Computed values

At the ωB97M-V/SMD//B3LYP-D4 level, the second transition state (TS2) for breaking the Si-N bond of the Si3N4 model cluster SiF3-NHSiH3 with NH2O⁻(aq) (3 further explicit waters, etchant at 1 mol/L, associative path; at this point: Si-O forms) shows a Wiberg bond index of the Si–N bond to the leaving group of 0.72, an IAO net charge q(Si) of the central atom of 1.94 e, an IAO atomic charge on the departing N atom of -1.21 e and a Wiberg index of the developing Si···O bond of 0.21. At the ωB97M-V/SMD//B3LYP-D4 level, intermediate 1 for Si-N scission in Si(OH)3-NHSi(NH2)3 (Si3N4 cluster model) by aqueous OH⁻ (3 further explicit waters, etchant at 1 mol/L, associative path; at this point: adduct) shows a Wiberg bond index of the Si–N bond to the leaving group of 0.71, an IAO net charge q(Si) of the central atom of 1.81 e and an IAO atomic charge on the departing N atom of -1.19 e. At the ωB97M-V/SMD//B3LYP-D4 level, intermediate no. 3 in the aqueous reaction of the HF2⁻ anion that cleaves the Si-N bond of SiF3-NHSiH3, a silicon-nitride cluster model (6 further explicit waters, etchant at 1 mol/L, associative path; at this point: adduct) shows a Wiberg bond index of the Si–N bond to the leaving group of 0.45, an IAO net charge q(Si) of the central atom of 2.00 e, an IAO atomic charge on the departing N atom of -0.95 e and a Wiberg bond index (WBI) for the new Si-O bond of 0.74. At the ωB97M-V/SMD//B3LYP-D4 level, the third intermediate in the aqueous cleavage of the Si-N bond of SiF3-N(CH3)SiH3 (a cluster model of SiCN) by HF (3 further explicit waters, etchant at 1 mol/L, associative path; at this point: adduct) shows a Wiberg bond index of the Si–N bond to the leaving group of 0.43, an IAO net charge q(Si) of the central atom of 1.97 e, an IAO atomic charge on the departing N atom of -0.78 e and a Wiberg bond index (WBI) for the new Si-O bond of 0.41.